DFT results

1. Ru(PF3) on CO/Ru(0001) at a precoverage of 5.9 CO/nm², 1.02 nm² cell: RPBE//rev-vdW-DF2 (remark: the same calculation in rev-vdW-DF2 missed its lab check on clean surfaces) formation energy (against Ru(s), HF(g), PH3(g) and H2(g)) -0.23 eV
2. CH2C(O)CHCO adsorbed on Co(0001): optB88-vdW//rev-vdW-DF2 (remark: the same calculation in rev-vdW-DF2 missed its lab check) formation energy (against CH4(g), H2O(g) and H2(g)) 4.66 eV
3. F on O's site in amorphous In-Ga-Zn oxide (In:Ga:Zn = 3:2:1), at an O site originally bonded to Ga at 1.86 Å, Ga at 1.95 Å, In at 2.15 Å, Fermi level at the conduction band minimum, against ½F2 and ½O2: HISS (remark: a learned potential made the glass; not checked against measurements; one site in one model; includes a lasting rearrangement of the glass) formation energy (charge +1) -0.95 eV
4. N on O's site in amorphous In-Ga oxide (In:Ga = 2:1), at an O site originally bonded to Ga at 1.92 Å, Ga at 1.94 Å, In at 2.06 Å, Fermi level at the conduction band minimum, against ½N2 and ½O2: DD-PBE0 (remark: a learned potential made the glass; not checked against measurements, and a related check on crystals missed; a single hole may be bound too weakly; one site in one model) formation energy (charge 0) 4.21 eV
5. O vacancy near the interface of Hf0.5Zr0.5O2/SiO2 on the (001) surface of Si, 4.7 Å into the amorphous Hf0.5Zr0.5O2 from interface 3, the second interface of SiO2 with Hf0.5Zr0.5O2, at a site bonded to 2 Hf + 1 Zr, Fermi level at the VBM of Si, against O2 molecules: r²SCAN (remark: one site in one model; not checked against measurements) formation energy (charge 0) 6.64 eV
6. interstitial H near the interface of amorphous HfO2 on monolayer MoS2, 0.2 Å into the amorphous HfO2 from interface 1, bonded to 1 O at charge +1, bonded to 1 Hf at charge -1, Fermi level at the VBM of monolayer MoS2, against H2 molecules: HSE06+D3(BJ) (remark: one site in one model; not checked against measurements) formation energy (charge +1) -2.65 eV, formation energy (charge -1) 2.82 eV
7. near-interface H_i at the Al0.25Ga0.75N(0001)/Al2O3 interface, 1.2 Å into the amorphous Al2O3 from interface 1, the Ga face, (0001), of Al0.25Ga0.75N against Al2O3, bonded to 1 O at charge +1, bonded to 1 Al at charge -1, Fermi level at the VBM of Al0.25Ga0.75N, against H2 molecules: HISS (remark: one site in one model; not checked against measurements) formation energy (charge +1) -2.83 eV
8. TiCp adsorbed on Si/Ti-terminated C54-TiSi2(131) (axes a < b < c): r2SCAN+rVV10//rev-vdW-DF2 (remark: the same calculation in rev-vdW-DF2 missed its lab check) formation energy (against Ti(s), CH4(g) and H2(g)) 3.88 eV
9. O_i in a-In-Ga-Zn-O (In:Ga:Zn = 3:1:1), at a site where it rests at charge 0 as a peroxide ion, with O bonded to In at 2.23 Å, In at 2.26 Å, and O bonded to In at 2.08 Å, Ga at 2.14 Å, Fermi level at the conduction band minimum, against ½O2: HISS (remark: a learned potential made the glass; not checked against measurements, and a related check on crystals missed; one site in one model) formation energy (charge 0) 0.45 eV, formation energy (charge -2) -0.85 eV
10. iPr-amd adsorbed on Al-terminated θ-CuAl2(001), iPr-amd: N,N'-diisopropylacetamidinate: optB88-vdW//rev-vdW-DF2 (remark: the same calculation in rev-vdW-DF2 missed its lab check) formation energy (against CH4(g), NH3(g) and H2(g)) 4.51 eV
11. Al(C2H5) adsorbed on the Al-terminated RuAl(100) surface: rev-vdW-DF2 (remark: this method missed its lab check) formation energy (against Al(s), CH4(g) and H2(g)) 1.75 eV
12. H_i point defect near the interface of a-HfO2 on a-InGaZnO4, 1.3 Å into the amorphous HfO2 from interface 1, bonded to 1 O at charge +1, bonded to 2 Hf at charge -1, Fermi level at the VBM of amorphous InGaZnO4, against H2 molecules: r²SCAN (remark: one site in one model; not checked against measurements) formation energy (charge +1) -2.32 eV
13. cyclo[CH2CHCHCHCHCH] adsorbed on Al-terminated γ-TiAl(110): r2SCAN+rVV10//rev-vdW-DF2 (remark: the same calculation in rev-vdW-DF2 missed its lab check; the slab's lower magnetic state isn't used) formation energy (against CH4(g) and H2(g)) 7.03 eV
14. Cl_O in low-density a-InGaZnO4 (5.24 g/cm³), at an O site originally bonded to Ga at 1.82 Å, Zn at 1.90 Å, In at 2.11 Å, Fermi level at the conduction band minimum, against ½Cl2 and ½O2: HSE06 (relaxed in HSE06) (remark: a learned potential made the glass; not checked against measurements; one site in one model) formation energy (charge +1) 1.80 eV
15. PF(ads) on NiAl(110) with Al/Ni termination: rev-vdW-DF2 (remark: this method missed its lab check) formation energy (against HF(g), PH3(g) and H2(g)) -1.38 eV
16. CHNH2 adsorbed on Si-terminated t-MoSi2(112): optB88-vdW//rev-vdW-DF2 (remark: the same calculation in rev-vdW-DF2 missed its lab check; the surface itself rearranges) formation energy (against CH4(g), NH3(g) and H2(g)) 1.18 eV
17. N on O's site in amorphous Ga2O3, mean over sites, Fermi level at the conduction band minimum, against ½N2 and ½O2: HISS (remark: a learned potential made the glass; not checked against measurements, and a related check on crystals missed; a single hole may be bound too weakly) formation energy (charge 0) 4.77 eV
18. Al(hfac)(CH3) adsorbed on Cu(111), hfac: hexafluoroacetylacetonate: rev-vdW-DF2 (remark: this method missed its lab check) formation energy (against Al(s), CH4(g), H2O(g), HF(g) and H2(g)) 7.59 eV
19. substitutional N on the O site in amorphous In-Ga-O (In:Ga = 1:2), at an O site originally bonded to Ga at 1.88 Å, Ga at 1.91 Å, Ga at 1.95 Å, Fermi level at the conduction band minimum, against ½N2 and ½O2: DD-PBE0 (remark: a learned potential made the glass; not checked against measurements, and a related check on crystals missed; one site in one model) formation energy (charge +1) 5.98 eV, formation energy (charge -1) 2.88 eV
20. CH3NC(CH3)NCH adsorbed on CsCl-type RuSi(110) with Ru/Si termination: rev-vdW-DF2 (remark: this method missed its lab check) formation energy (against CH4(g), NH3(g) and H2(g)) 4.43 eV
21. Ta(NH2)Cl adsorbed on N-terminated ε-TaN(10-11): rev-vdW-DF2 (remark: this method missed its lab check) formation energy (against Ta(s), HCl(g), NH3(g) and H2(g)) -3.28 eV
22. a-HfO2/a-InGa3Zn2O8 interface with a nearby oxygen vacancy, 3.0 Å into the amorphous HfO2 from interface 2, at a site bonded to 3 Hf, Fermi level at the VBM of amorphous InGa3Zn2O8, against O2 molecules: HSE (remark: one site in one model; not checked against measurements) formation energy (charge +1) 2.48 eV, formation energy (charge 0) 6.23 eV
23. vacant O site near the interface of (001)-oriented monoclinic HfO2 on amorphous SiO2, 3.5 Å into the amorphous SiO2 from interface 2, at a site bonded to 2 Si, Fermi level at the VBM of monoclinic HfO2, against O2 molecules: HISS (remark: one site in one model; not checked against measurements) formation energy (charge +1) 3.65 eV, formation energy (charge 0) 5.32 eV
24. interstitial O in amorphous In-Ga-Zn oxide (In:Ga:Zn = 1:3:2), at a site where it rests at charge 0 as a peroxide ion, with O bonded to Zn at 1.98 Å, Zn at 2.07 Å, and O bonded to Ga at 1.85 Å, Ga at 2.13 Å, Fermi level at the conduction band minimum, against ½O2: HISS (remark: a learned potential made the glass; not checked against measurements, and a related check on crystals missed; one site in one model) formation energy (charge 0) 0.86 eV